crystal, space group, system, functional, result
SrV(PO4)2(11-1) surface, C2/m, "outermost layer O, subsurface half a layer of Sr and PO", r2SCAN+U, surface energy 0.9 J/m²
BaBi2O6, P-31m, Sn on Bi's site, DFT-HSE06, transition level above valence band (0/-1) 1.18 eV; transition level below conduction band (0/-1) 1.64 eV